Computed values

tavorite-type Fe(SO4)F [C2/c], (1 1 -1) facet, O-terminated, with S, O and 2 O beneath, from the bulk band edges
functional: r2SCAN+U
ionization energy: 10.23 eV

ScInTe3 [Cmc2_1], (0 1 0) facet, Te-terminated, with Te and In beneath, from the bulk band edges
functional: HSE06
ionization energy: 5.53 eV

BaSr3Zr4O12 [Pm], (0 1 0) facet, O-terminated, with O and 2 Zr beneath, from the bulk band edges
functional: HSE06
ionization energy: 6.45 eV

YO(NO3) [Pcca], (0 1 0) facet, O-terminated, with N beneath, from the bulk band edges
functional: r2SCAN+rVV10
ionization energy: 8.31 eV

RbCaBr3 [Pnma], (0 1 0) facet, RbBr-terminated, with Br beneath, from the bulk band edges
functional: HSE06
ionization energy: 6.77 eV

Pb2CdO2Cl2 [C2/m], (2 0 -3) facet, Cl-terminated, with O beneath, from the bulk band edges
functional: HSE06
ionization energy: 6.81 eV

Ba5V5O14 [P-3m1], (10-10) facet, terminated by O (out of Ba2VO2), with Ba2VO2 and O beneath, from the bulk band edges
functional: r2SCAN
ionization energy: 2.90 eV

Sr4CaTe5 [I4/mmm], (1 1 2) facet, SrTe-terminated, with SrTe and CaTe beneath, from the bulk band edges
functional: r2SCAN+rVV10
ionization energy: 4.68 eV

AgCuIn2S4 [I-4], (1 0 1) facet, Cu-terminated, with S beneath, from the bulk band edges
functional: r2SCAN
ionization energy: 5.52 eV

GaAl3As4 [P-43m], (1 1 0) facet, Al2As2-terminated, with GaAlAs2 beneath, from the bulk band edges
functional: HSE06
ionization energy: 5.66 eV

Ba2InIrO6 [C2/m], (0 0 1) facet, terminated by a half-occupied layer of In, with BaO beneath, from the bulk band edges
functional: r2SCAN
ionization energy: 4.15 eV

Li2MgBr4 [Cmmm], (201) surface, ending in Li2MgBr4 over Li2MgBr4, from the bulk band edges
functional: r2SCAN
ionization energy: 7.15 eV